Ti₂Pb₂O₅ in P4/mmm was studied in DFT (r2SCAN), where its density of states within about 0.2 eV of the Fermi energy equals 0.305 states/eV per atom, its Voigt–Reuss–Hill shear modulus equals 54.15 GPa, its aggregate Young's modulus Y (VRH) equals 140.0 GPa, its C11 equals 286.4 GPa, its C12 equals 143.4 GPa and its C13 equals 64.73 GPa.
Ni₆PtMn₂ in C2/m was studied in MS1, where its density of states within about 0.2 eV of the Fermi energy equals 0.611 states/eV per atom, its electron spin polarization in an energy window around E_F equals -48.21 % and its largest on-site spin moment equals 3.689 μB.
Mg2Ti4CN in P-3m1 (-3% uniaxial strain along [0001]) was studied in WC, where its density of states within about 0.2 eV of the Fermi energy equals 0.697 states/eV per atom.
TiSnTe₄ in P2/m was studied in rev-vdW-DF2, where its density of states within about 0.2 eV of the Fermi energy equals 0.572 states/eV per atom.
Zn₂CoY₃ in P4/mmm (external pressure of 2 GPa) was studied in WC (remark: doubtful: the average over energy may be far from the value at the Fermi level itself, and can even change the other way), where its density of states within about 0.2 eV of the Fermi energy equals 0.764 states/eV per atom.
Within HSEsol, Zr₆C in P3̄1m is found to have a density of states within about 0.2 eV of the Fermi energy of 0.504 states/eV per atom, a Voigt–Reuss–Hill shear modulus of 65.17 GPa, an aggregate Young's modulus Y (VRH) of 163.5 GPa, a C11 of 201.5 GPa, a C12 of 64.47 GPa and a C13 of 65.82 GPa.
Within DFT (LDA), LiMgBi in Cmcm is found to have a density of states within about 0.2 eV of the Fermi energy of 0.433 states/eV per atom.
Sr2Zn4GeSi3 in P-4m2 (+2% biaxial strain in the (001) plane) was studied in rSCAN, where its density of states within about 0.2 eV of the Fermi energy equals 0.226 states/eV per atom.
Within DFT (r2SCAN), C15 Cr₂Nb in Fd3̄m (+2% uniaxial deformation along [110], cell otherwise fixed) is found to have a density of states within about 0.2 eV of the Fermi energy of 1.023 states/eV per atom, a strain energy of 5.250 meV atom⁻¹ and a uniaxial stress (+ tensile, − compressive) of 6.346 GPa.
MnMo₂Al in F4̄3m was studied in DFT (r2SCAN) (remark: not the ground state), where its density of states within about 0.2 eV of the Fermi energy equals 0.701 states/eV per atom, its mean Fermi velocity ⟨v_F⟩ equals 3.452 10⁵ m/s, its electron spin polarization in an energy window around E_F equals 16.94 % and its largest on-site spin moment equals 3.470 μB.
rutile vanadium(IV) oxide in P4₂/mnm (under +2.25% shear between [110] and [001]) was studied in AM05, where its density of states within about 0.2 eV of the Fermi energy equals 0.537 states/eV per atom, its electron spin polarization in an energy window around E_F equals 83.99 % and its largest on-site spin moment equals 1.024 μB.
Pb₃Ge₂Sn in I4̄m2 ((001) plane strained biaxially by -2.25%, remaining dimensions unchanged) was studied in DFT (r2SCAN), where its density of states within about 0.2 eV of the Fermi energy equals 0.206 states/eV per atom, its strain energy equals 10.92 meV atom⁻¹ and its mean in-plane stress σ_∥ (positive = tensile) equals -2.240 GPa.
HfCoMnSi₂ in I4̄m2 was studied in DFT (PBEsol), where its density of states within about 0.2 eV of the Fermi energy equals 0.743 states/eV per atom, its Voigt–Reuss–Hill shear modulus equals 85.35 GPa, its aggregate Young's modulus Y (VRH) equals 224.0 GPa, its C11 equals 278.4 GPa, its C12 equals 151.0 GPa and its C13 equals 159.4 GPa.
Within DFT (r2SCAN), Pt₇MnSi₂ in I4/mmm (ε_[001] = -2%, uniaxial) is found to have a density of states within about 0.2 eV of the Fermi energy of 0.396 states/eV per atom, an electron spin polarization in an energy window around E_F of -4.61 % and a largest on-site spin moment of 4.087 μB.
CdAu₄Hf in C2/m (in the unit cell of HfAu₄Zn) was studied in hybrid DFT (HSE06), where its density of states within about 0.2 eV of the Fermi energy equals 0.253 states/eV per atom.
PdCoLaSb₂ in P4/nmm was studied in DFT (PBEsol), where its density of states within about 0.2 eV of the Fermi energy equals 0.456 states/eV per atom.
Zr₂TiC₂ in Immm (biaxially strained by +3% in the (001) plane) was studied in DFT (LDA), where its density of states within about 0.2 eV of the Fermi energy equals 0.538 states/eV per atom.
Within WC, InCo₂Ti₂ in P4/mbm is found to have a density of states within about 0.2 eV of the Fermi energy of 0.817 states/eV per atom.
Within WC, CrBaS₂ in P4/nmm (biaxially strained by +1.5% in the (001) plane) is found to have a density of states within about 0.2 eV of the Fermi energy of 0.137 states/eV per atom, an electron spin polarization in an energy window around E_F of 74.64 % and a largest on-site spin moment of 3.659 μB.
InSnBa₂ in Cm (ε_[100] = -3%, uniaxial) was studied in DFT (r2SCAN), where its density of states within about 0.2 eV of the Fermi energy equals 0.661 states/eV per atom, its mean Fermi velocity ⟨v_F⟩ equals 3.643 10⁵ m/s, its strain energy equals 4.961 meV atom⁻¹ and its uniaxial stress (+ tensile, − compressive) equals -1.068 GPa.
Al₃CuCo₂ in P4/mmm was studied in hybrid DFT (HSE06), where its density of states within about 0.2 eV of the Fermi energy equals 0.256 states/eV per atom.
Sc₂SbS in R3̄m (in the unit cell of Sc₂BiS) was studied in DFT (PBEsol), where its density of states within about 0.2 eV of the Fermi energy equals 0.495 states/eV per atom and its mean Fermi velocity ⟨v_F⟩ equals 4.586 10⁵ m/s.
Within DFT (LDA), AlRhSr₂ in R3m is found to have a density of states within about 0.2 eV of the Fermi energy of 0.717 states/eV per atom and a mean Fermi velocity ⟨v_F⟩ of 4.002 10⁵ m/s.
Within DFT (PBEsol), W₂VSi₆ in Immm (ε_[100] = +1.6%, uniaxial) is found to have a density of states within about 0.2 eV of the Fermi energy of 0.297 states/eV per atom, a strain energy of 2.680 meV atom⁻¹ and a uniaxial stress (+ tensile, − compressive) of 4.233 GPa.